First-principles data

- periclase (MgO), Sn-for-Mg substitution, charge +1, spin 1/2, about Oh symmetry, nucleus: Mg with 6 O at 2.06 to 2.11 Å, 4.25 Å from the atom with the most spin, mean of 6 alike: DD-PBE0 on HSE06 geometries (remark: this charge is never the stable one) ²⁵Mg NQCC -1.40 MHz, spin density integrated over the atom's Voronoi cell 0.008 electrons